Computed values

According to DFT (LDA), ordered In0.5Ga0.5AlO3 in Cm (remark: doubtful: the cell and its end members may not have kept one structure) has a mixing energy relative to GaAlO3 and InAlO3 in the C2/m structure of 49.82 meV per atom.